We ran r2SCAN+SOC on CdInSbS (space group R3m) (remark: doubtful: it includes the strain energy of another functional's geometry) and found that its formation energy is -0.47 eV/atom.
We ran DFT (PBEsol) on MgNi2H3 (space group Cmce) and found that its formation energy is -0.29 eV/atom.
When Sc2Pt2In (space group P4/mbm) is calculated with hybrid DFT (HSE06) (remark: doubtful: it includes the strain energy of another functional's geometry), the formation energy is -1.20 eV/atom.
When Ba7SrPb2Te10 (space group Amm2) is calculated with hybrid DFT (HSE06), the formation energy is -1.69 eV/atom.
When ordered Mg2Sc3Hf0.5Zr0.5 (space group I4/mmm) is calculated with PET-MAD-S 1.6 (machine-learned potential), the formation energy is -0.01 eV/atom.
When Fe6NiPtB8 (space group C2) is calculated with DFT (LDA) (remark: doubtful: it includes the strain energy of another functional's geometry), the formation energy is -0.40 eV/atom.
When Mo3CoNi2Si3 (space group Imm2) is calculated with hybrid DFT (HSE06) (remark: doubtful: it includes the strain energy of another functional's geometry), the formation energy is 0.15 eV/atom.
When Au2GeSb (space group R-3m) is calculated with DFT (r2SCAN), the formation energy is 0.07 eV/atom.